DFT results

triclinic Ag5Al2 intermetallic [P-1] was studied in PET-OMat-S (machine-learned potential), where its bulk modulus B_0 equals 93 GPa.